Calculated properties

| Formula | Symmetry | Functional | Remark | Total energy with respect to the P2 configuration with 75% unlike-atom pairs [meV/atom] |
|---|---|---|---|---|
| Sc$_2$TaNbO$_8$ | C2 | WC | doubtful: it includes the strain energy of another functional's geometry | 41.36 |